DFT results

compound	symmetry	system	measured	method	remark	result
ClFLi2	P4/mmm, tetragonal	(110) slab, 7.2 Å film	-	HSE06@PBE	doubtful: the cells may differ in a second way, such as a distortion that only some of them made, so their differences needn't come from the stated change	electron affinity 1.0 eV
GaAlN2	Cm	neutral Cu interstitial, 36-atom cell, from the pure elements	-	DFT (PBE)	-	formation energy 6.3 eV
α-quartz germania	P3_221, trigonal	(0001) slab, 7.6 Å film	-	r2SCAN meta-GGA	-	surface energy 1.0 J/m²
S4TaW	P-6m2, hexagonal	As substituting for S (As_S) (next to 3 Ta), 1 in 16	-	DFT (PBEsol)	-	density of states within about 0.4 eV of the Fermi level 0.360 states/eV per atom
ilmenite-type LN	R-3, rhombohedral	(10-11) slab, 13.0 Å film	-	rev-vdW-DF2	doubtful: it includes the strain energy of another functional's geometry	surface energy 0.9 J/m²
In3Ga2PAs4	Cm	neutral In interstitial, 30-atom cell	-	DFT (PBE)	-	calculated gap between filled and empty levels 0.000 eV
zinc-blende gallium antimonide	F-43m, cubic	-	band gap = 0.67 eV (direct)	DFT-LDA	-	calculated band gap 0.0 eV
Se4SnTi	P-3m1, trigonal	-	-	rev-vdW-DF2	-	density of states within about 0.4 eV of the Fermi level 0.295 states/eV per atom
Ge2LaMn2	I4/mmm, tetragonal	(101) slab, 11.3 Å film	-	DFT (PBEsol)	-	density of states within about 0.2 eV of the Fermi level 0.746 states/eV per atom; spin polarisation near the Fermi level -19.49 %; largest spin moment on one atom 2.868 μB
AlSc2	P6_3/mmc, hexagonal	-	-	r2SCAN meta-GGA	-	density of states within about 0.2 eV of the Fermi level 1.192 states/eV per atom
RuNiAl3	I4mm	neutral Al vacancy (next to 2 Al, 4 Ni and 4 Ru), 25-atom cell	-	DFT (PBE)	-	density of states within about 0.4 eV of the Fermi level 0.379 states/eV per atom
lithium bismuthate	R-3c, rhombohedral	(11-20) slab, 8.2 Å film	-	PET-MAD-S 1.6 (machine-learned potential)	-	surface energy 1.2 J/m²
CNY	C2/m, monoclinic	(010) slab, 3.7 Å film	-	HSE06 hybrid DFT	-	ionization energy 4.6 eV
SSeZr	P3m1, trigonal	2D sheet, 1 layer	-	PET-OMat-S (machine-learned potential)	doubtful: it includes the strain energy of another functional's geometry	formation energy -1.5 eV per atom
nickel monoaluminide	Pmmn, orthorhombic	(001) slab, 15.3 Å film	-	DFT (PBE)	-	surface energy 1.2 J/m²
ordered Ge1.5Si1.5N4	R3, rhombohedral	-	-	DFT (PBEsol)	-	calculated widest gap near the Fermi level 2.686 eV; calculated gap between filled and empty levels 2.686 eV
LiTaZr	P6_3/mmc, hexagonal	(10-10) slab, 8.2 Å film	-	DFT (PBE)	-	surface energy 1.3 J/m²
ordered HgTe0.25Se0.75	P-43m, cubic	-	-	DFT (PBE)	-	density 7.505 g/cm³; mean distance to the nearest neighbour 2.744 Å; lattice constant a 6.368 Å; mean distance from Se to its 4 nearest neighbours 2.730 Å; mean distance from Te to its 4 nearest neighbours 2.843 Å
ordered Zn0.75Cd0.25S0.75Se0.25	Amm2, orthorhombic	-	-	DFT (PBE)	-	bulk modulus 60 GPa
AgAl3	C2/m	(010) surface, 7.4 Å film	-	DFT (PBE)	-	surface energy 0.8 J/m²
cesium hexaiodoplatinate	Fm-3m, cubic	neutral missing Cs atom (v_Cs), 36-atom cell, from the pure elements	-	DFT (PBEsol)	-	formation energy 4.1 eV
ordered Cd0.25Hg0.75Se0.125S0.125Te0.75	R3m, rhombohedral	-	-	PET-MAD-S 1.6 (machine-learned potential)	-	volume 33 Å³ per atom
AlGa3N3P	Cm, monoclinic	(010) slab, 5.0 Å film	-	DFT-LDA	doubtful: it includes the strain energy of another functional's geometry	surface energy 1.3 J/m²
ordered Sn0.5Si0.5O2	Cmmm, orthorhombic	neutral Si on the Sn site (Si_Sn), under -1.5% of biaxial strain in the (010) plane ({110} on the underlying tetragonal axes), 24-atom cell	-	DFT (PBEsol)	-	calculated widest gap near the Fermi level 2.365 eV; calculated gap between filled and empty levels 2.365 eV
4H-silicon carbide	-	under +1.2% of biaxial strain in the (0001) plane	unstrained SiC (4H, P63mc): a = 3.073, c = 10.115 Å	DFT (PBE)	-	lattice constant a 3.131 Å; lattice constant c 10.13 Å
ordered CdSe0.25S0.75	P-43m, cubic	-	-	DFT (PBEsol)	-	calculated widest gap near the Fermi level 0.839 eV; calculated gap between filled and empty levels 0.839 eV
CuBiOTe	P4/nmm	-	-	PBE+D3(BJ)	doubtful: it includes the strain energy of another functional's geometry	formation energy -0.6 eV per atom
ordered Sn0.375Si0.125Ge0.5	P-43m, cubic	B substituting for Sn (B_Sn), 1 in 12	-	PBE+D3(BJ)	doubtful	density of states within about 0.4 eV of the Fermi level 0.124 states/eV per atom
GaAlP2	P-4m2	-	-	PET-OMat-S (machine-learned potential)	-	volume 21 Å³ per atom
RbKW2O6	Fm-3m	-	-	DFT-LDA	-	density of states within about 0.4 eV of the Fermi level 0.195 states/eV per atom
tricobalt tetrasulfide	I4_1/amd, tetragonal	neutral native S interstitial (S_i), 28-atom cell	-	r2SCAN meta-GGA	-	density of states within about 0.4 eV of the Fermi level 0.476 states/eV per atom
vanadium disulfide	P-3m1, trigonal	2D sheet, 1 layer	-	DFT-LDA	-	density of states within about 0.2 eV of the Fermi level 0.785 states/eV per atom